Simulation summary

compound & symmetry & theory & result \\
\hline
ScGaO$_{3}$ & P6$_{3}$/mmc & r²SCAN shifted to the HSE06 gap & refractive index n (λ → ∞) 1.95; high-frequency dielectric constant 3.80; index of refraction n for 589 nm light 1.98; optical birefringence (λ → ∞) 0.051; birefringence Δn at 589 nm 0.050; Abbe's number 40 \\
C$_{10}$H$_{16}$O$_{4}$ & P2$_{1}$ & HSE06 hybrid DFT & calculated direct gap E$_{g}$^dir 6.03 eV; calculated energy gap including spin-orbit interaction 5.97 eV \\
Zr2TaPd & P4/mmm & r2SCAN meta-GGA & average partial charge on zirconium by Bader partitioning 1.12 e; average partial charge on tantalum by Bader partitioning -0.85 e; average partial charge on palladium by Bader partitioning -1.39 e \\
Th$_{2}$B$_{2}$C$_{3}$ & Pnnm & r2SCAN meta-GGA & ε$_{2}$ at 0.5 eV excluding the intraband (Drude) term 30; ε$_{2}$ at 0.75 eV excluding the intraband (Drude) term 30; ε$_{2}$ at 1 eV excluding the intraband (Drude) term 10; ε$_{2}$ at 1.25 eV excluding the intraband (Drude) term 7.0; ε$_{2}$ at 1.5 eV excluding the intraband (Drude) term 8.4; ε$_{2}$ at 2 eV excluding the intraband (Drude) term 10 \\
EuPS$_{3}$ & P2$_{1}$/c & r2SCAN meta-GGA & B/G 1.84; P-wave velocity V$_{P}$ 3.86 km/s; shear-wave speed c$_{s}$ 2.17 km/s; mean sound velocity v$_{m}$ 2.41 km/s; T$_{Debye}$ 251 K; minimal lattice thermal conductivity (k$_{min}$) 0.56 W/mK \\
FrRb$_{2}$Br$_{3}$ & P-3m1 & r²SCAN+rVV10 & m$_{e}$* (∥ ab) 0.37 m_0; electron mass parallel to the c-axis 0.40 m_0 \\
ThCr2Si2-type HoIr$_{2}$Si$_{2}$ & - & r2SCAN meta-GGA & reflectance (λ = 450 nm) 44 %; reflectance (λ = 550 nm) 46 %; reflectance (λ = 633 nm) 52 %; reflectance (λ = 650 nm) 52 % \\
BaMgGa2Si & Imm2 & r2SCAN meta-GGA & enthalpy of formation -0.40 eV atom⁻¹ \\
Li$_{2}$AgIn & F-43m & r2SCAN meta-GGA & real part of the dielectric constant at a wavelength of 633 nm -13; dielectric loss factor ε″ at 633 nm wavelength 2.2 \\
Na3Cd3OsO8 & R-3m & r2SCAN meta-GGA & 4d-projected local density of states at the Fermi level per eV per cadmium atom 0.023; 5d-projected local density of states at the Fermi level per eV per osmium atom 2.01; 2p-projected local density of states at the Fermi level per eV per oxygen atom 0.30 \\
Ni$_{2}$AuAl & P4/mmm & r2SCAN meta-GGA & CIELAB lightness L* 81; CIELAB a* 1; b* (CIELAB color) 7; metric chroma C*$_{ab}$ 7 \\
TaPd6Au & P4/mmm & r2SCAN meta-GGA & enthalpy of formation -0.36 eV atom⁻¹ \\
CsK$_{2}$InCl$_{6}$ & R3 & r²SCAN+rVV10 & formation energy relative to the convex hull 67 meV/atom; cohesive energy (E$_{coh}$) 3.28 eV atom⁻¹; mass density 2.67 g/cm³ \\
CaIr$_{4}$B$_{4}$ & P4$_{2}$/nmc & r2SCAN meta-GGA & mean imaginary part of the interband dielectric function from 800 to 2500 nm 24 \\
NpCr$_{2}$Si$_{2}$C & P4/mmm & r2SCAN meta-GGA & ε$_{2}$ at 3 eV excluding the intraband (Drude) term 15; ε$_{2}$ at 5 eV excluding the intraband (Drude) term 11 \\
CsNa$_{3}$(NO$_{3}$)$_{4}$ & R32 & r2SCAN meta-GGA & enthalpy of formation -0.98 eV atom⁻¹ \\
Sc$_{4}$In & I4/mmm & r2SCAN meta-GGA & mean Bader basin volume V$_{Bader}$ of Sc 20.2 Å3; mean Bader basin volume V$_{Bader}$ of In 32.9 Å3 \\
CsScP2Se3S4 & C2 & r²SCAN+rVV10 & nearest-neighbour P–S distance 2.02 angstrom; nearest-neighbour P–Se distance 2.17 angstrom; nearest-neighbour Sc–S distance 2.58 angstrom; nearest-neighbour Cs–Se distance 3.62 angstrom \\
La$_{5}$Sn$_{2}$Sb$_{2}$ & Cmce & r²SCAN+rVV10 & mean Bader basin volume V$_{Bader}$ of La 26.0 Å3; mean Bader basin volume V$_{Bader}$ of Sn 39.0 Å3; mean Bader basin volume V$_{Bader}$ of Sb 44.4 Å3 \\
Mg5MoRh6 & Immm & r2SCAN meta-GGA & 4d-projected local density of states at the Fermi level per eV per molybdenum atom 0.59; 4d-projected local density of states at the Fermi level per eV per rhodium atom 0.43 \\
LiGdUF$_{8}$ & I-4 & r²SCAN+U & Gd local moment 6.85 μB; U local moment -1.69 μB \\
KAg$_{4}$F$_{7}$ & Cm & r²SCAN shifted to the HSE06 gap & refractive index n (λ → ∞) 2.08; high-frequency dielectric constant 4.34; index of refraction n for 589 nm light 3.16; optical birefringence (λ → ∞) 0.541; birefringence Δn at 589 nm 1.970; direct absorption onset at α = 1 μm⁻¹ 2.09 eV \\
La3CrS6 & Pnnm & r2SCAN meta-GGA & B/G 1.99; P-wave velocity V$_{P}$ 5.19 km/s; shear-wave speed c$_{s}$ 2.85 km/s; mean sound velocity v$_{m}$ 3.17 km/s; T$_{Debye}$ 334 K; minimal lattice thermal conductivity (k$_{min}$) 0.76 W/mK \\
Sr2PdTiO6 & I4/m & r2SCAN meta-GGA & hydrostatic pressure coefficient of the energy gap 17.2 meV/GPa; calculated bandgap volume deformation potential α$_{V}$ -3.09 eV; calculated rate of change of the minimum vertical gap with the natural logarithm of volume -3.17 eV; incompressibility K 180 GPa \\
KRuRhAs$_{2}$ & I-4m2 & r2SCAN meta-GGA & reflectance (λ = 450 nm) 42 %; reflectance (λ = 550 nm) 44 %; reflectance (λ = 633 nm) 41 %; reflectance (λ = 650 nm) 41 % \\
V$_{2}$W$_{3}$Cr & Cmmm & r2SCAN meta-GGA & cell volume per atom 14.2 Å^3/atom \\
Sr$_{2}$BiCuO$_{6}$ & C2/m & r2SCAN meta-GGA & hole mass along the b-axis 0.99 m_0; m$_{h}$* (7° from c*) 1.9 m_0; hole mass 7° off the a-axis 4.2 m_0 \\
MnCu$_{3}$ & I4/mmm & r2SCAN meta-GGA & (ρλ)_max (worst transport axis) 41.3 ×10⁻¹⁶ Ω m² \\
Cs$_{2}$As$_{2}$OF$_{10}$ & P2$_{1}$/m & r2SCAN meta-GGA & magnitude of C$_{Q}$(O) 9.92 MHz; highest O NQR frequency 2.80 MHz \\
NiPd$_{5}$Ga$_{2}$ & Pbam & r2SCAN meta-GGA & per-atom electron population of the occupied Ga(4p) states 2.0; gallium 4p band centre (filled states only, Fermi level at zero) -4.04 eV \\
BiSn5Se6 & C2/m & r²SCAN+rVV10 & ε$_{2}$ at 3 eV excluding the intraband (Drude) term 17; ε$_{2}$ at 5 eV excluding the intraband (Drude) term 3.6 \\
BaAsS$_{3}$ & P2$_{1}$/c & r²SCAN+rVV10 & C$_{44}$ 20.7 GPa; C$_{55}$ 19.5 GPa; C$_{66}$ 12.3 GPa; C$_{15}$ -3.4 GPa; C$_{25}$ 0.1 GPa; C$_{35}$ -0.4 GPa \\